Calculated properties

Task: estimate the HISS+SOC result for C16H12N2O8PtS4 (P-1) (at 6 gigapascals).
Answer: calculated band gap 2.13 eV

Task: estimate the r²SCAN+D3(BJ) result for C3H3N7O3 (P-1).
Answer: mean electron mass 8.99 electron masses